Simulation summary

CCHCH₂CO(ads) → CCHCHCO(ads) + H(ads) on the Ru(0001) surface
functional: r2SCAN+rVV10//rev-vdW-DF2
remark: the same calculation in rev-vdW-DF2 missed its lab check
reaction barrier measured from the adsorbed reactant: 0.22 eV

the reaction Co(tmeda)Cl* → Co(tmeda)* + Cl* on Al/Co-terminated CoAl(110), tmeda: tetramethylethylenediamine
functional: r2SCAN+rVV10//rev-vdW-DF2
remark: the same calculation in rev-vdW-DF2 missed its lab check; the energy of spin polarization is rev-vdW-DF2's; the program warned about an electronic state; may be too high, as its change with spin is borrowed; the slab's lower magnetic state isn't used
reaction barrier measured from the adsorbed reactant: 0.13 eV

the reaction POF3* → PF2O* + F* on Rh(211)
functional: RPBE//rev-vdW-DF2
reaction barrier measured from the adsorbed reactant: 0.45 eV
energy of the activated complex relative to the reactant in the gas phase: 0.50 eV

reaction Al(CH2CHCH2)(N(CH3)2)2* → Al(CH2CHCH2)(N(CH3)2)* + N(CH3)2* on Al/Ir-terminated IrAl(110)
functional: RPBE//rev-vdW-DF2
reaction barrier measured from the adsorbed reactant: 0.88 eV
energy of the activated complex relative to the reactant in the gas phase: -0.59 eV

MoOCl* → MoCl* + O* on Mo(110) precovered with 10.7 O/nm², surface cell area 1.12 nm²
functional: rev-vdW-DF2
remark: this method missed its lab check on clean surfaces' barriers; the layer rearranges into a higher form than its reference, and a lower one may exist; the layer has a lower arrangement that the search missed; the barrier may be too high, as the path starts above the reactants' lowest state; the saddle has no imaginary mode on a rigid slab
reaction barrier measured from the adsorbed reactant: 1.17 eV

Mo(NH₃)F₄(ad) → Mo(NH₃)F₃(ad) + F(ad) on β-Mo₂N(001) (Mo/N-terminated)
functional: r2SCAN+rVV10//rev-vdW-DF2
remark: the same calculation in rev-vdW-DF2 missed its lab check; may include the slab's own magnetism
reaction barrier measured from the adsorbed reactant: 1.44 eV

the reaction PtCl2* → PtCl* + Cl* on Si-terminated PtSi(011) (axes b < a < c)
functional: rev-vdW-DF2
remark: this method missed its lab check; the surface itself rearranges
reaction barrier measured from the adsorbed reactant: 0.40 eV

CH₃CH₂C(O)CHCHCHCH(ads) → CH₃CHC(O)CHCHCHCH(ads) + H(ads) on the Ir(111) surface
functional: optB88-vdW//rev-vdW-DF2
remark: the same calculation in rev-vdW-DF2 missed its lab check
reaction barrier measured from the adsorbed reactant: 0.61 eV

dissociation of adsorbed SiH₂SiH₂ into 2 adsorbed SiH₂ on the Si-terminated NiSi₂(111) surface
functional: RPBE//rev-vdW-DF2
reaction barrier measured from the adsorbed reactant: 1.13 eV

SiH₂OCH(CH₂N(CH₃)₂)(CH₃)* → SiHOCH(CH₂N(CH₃)₂)(CH₃)* + H* on the Ni/Si-terminated NiSi(111) surface
functional: RPBE//rev-vdW-DF2
remark: the barrier may be too low, as DFT didn't follow the whole path
reaction barrier measured from the adsorbed reactant: 0.24 eV

the reaction Al(iPr-amd)(CH3)2* → Al(iPr-amd)(CH3)* + CH3* on Al-terminated θ-CuAl2(001), iPr-amd: N,N'-diisopropylacetamidinate
functional: rev-vdW-DF2
remark: this method missed its lab check; the barrier may be too low, as DFT didn't follow the whole path
reaction barrier measured from the adsorbed reactant: 0.32 eV
energy of the activated complex relative to the reactant in the gas phase: -0.67 eV

the reaction CH2C(C)OH* → CHC(C)OH* + H* on Cu(111)
functional: r2SCAN+rVV10//rev-vdW-DF2
remark: the same calculation in rev-vdW-DF2 missed its lab check
reaction barrier measured from the adsorbed reactant: 1.20 eV